Simulation summary

the transition state of the gas-phase abstraction IrH(PF3)4 + Cl → Ir(PF3)4 + HCl, doublet path / ωB97X-D3(BJ) / length of the breaking Ir–H bond: 1.71 Å / Mayer bond order of the breaking Ir–H bond: 0.47 / distance between the Cl and H atoms of the bond being made: 1.74 Å / Mayer bond order of the forming Cl-H bond: 0.32
abstraction IrH(PF3)4(g) + H(g) → Ir(PF3)4(g) + H2(g) / ωB97X-D3(BJ) / Ir–H interatomic distance for the bond that reacts in the first reactant: 1.63 Å / MBO(Ir–H) for the reacting bond in the first reactant: 0.72 / Hirshfeld stockholder charge of the first reactant's iridium atom: -0.23 e